DFT (PBEsol) run on CaCu7O12 in Im-3, neutral C interstitial, 40-atom cell, from the pure elements finished: energy of formation = -0.97 eV
SOGGA run on Pd2CuSn in P4/mmm, Ga substituting for Sn (Ga(Sn)), 1 in 8 (remark: doubtful: it includes the strain energy of another functional's geometry) finished: substitution energy = -0.20 eV
BLYP run on La4RuZn3 in Fmmm finished: electronic density of states near the Fermi level (within about 0.4 eV) = 0.797 states/eV per atom
PET-MAD-S 1.6+D3(BJ) (machine-learned potential) run on Bi2PoSe2 in R3m, 2D slab, 1 layer finished: enthalpy of formation = -0.28 eV per atom
DFT (PBEsol) run on BeZnCuGaS4 in I-4 finished: mass density = 4.014 g/cm³, average nearest-neighbor distance ⟨dNN⟩ = 2.178 Å, lattice parameter a = 5.202 Å, c-axis length = 10.27 Å, average distance from Be to its 4 nearest neighbors = 2.111 Å, average distance from Zn to its 4 nearest neighbors = 2.324 Å
r2SCAN meta-GGA run on Co3PdNi2 in P3m1, (11-20) surface, 6.3 Å film finished: surface energy = 2.07 J/m²
DFT-LDA run on Pb3CdSeTe3 in Pmmm, neutral vacancy on the Pb sublattice (V(Pb)) (site 2 of 2), 32-atom cell finished: M_tot per cell = 0.001 Bohr magnetons, largest atomic spin magnetic moment = 0.000 Bohr magnetons
DFT (PBEsol) run on PbSnS2 in P1, Bi substituting for Sn (Bi(Sn)) (site 3 of 3), 1 in 6 finished: lattice parameter a = 4.100 Å, lattice parameter b = 7.206 Å, c-axis length = 10.91 Å, ⟨dNN⟩ (dopant site, 6-fold coordination) = 2.851 Å, atomic volume change ΔΩ/Ω0 = 1.424 %
HSE06 hybrid DFT run on BaGaAl in P4/nmm, (100) slab, 4.4 Å film finished: electron affinity = 2.40 eV
DFT (PBEsol) run on Mg2Ir5ZnB2 in P4/mbm, neutral B-on-Mg antisite (B(Mg)), 40-atom cell finished: electronic density of states near the Fermi level (within about 0.4 eV) = 0.368 states/eV per atom
HSE06 hybrid DFT run on Ga2SbBi in P-4m2, P substituting for Bi (P(Bi)), 1 in 8 (remark: doubtful: it includes the strain energy of another functional's geometry) finished: substitution energy = -0.53 eV
HSE06 hybrid DFT run on CuBiSF2 in Cmcm, (110) slab, 7.3 Å film finished: calculated band gap Eg = 3.56 eV